Y/Sb co-substituted rutile TiO2 (1 Y and 1 Sb per 8 f.u., each replacing one Ti) (lowest arrangement found, stress-free, space group C2/m, the ideal rutile cell's axes a ≤ b, single domain at 0 K and fixed strain) was studied in r²SCAN+rVV10 with PBEsol's Born charges and ε∞ (remark: this method missed its lab check; functionals disagree on whether it's polar; undoped rutile TiO2 comes out much too soft), where its permittivity between fields of ±1 MV/cm (along c) equals 131, its polarization induced by 1 MV/cm (along c) equals 11.50 μC/cm² and its energy density stored at 1 MV/cm (along c) equals 5.36 J/cm³.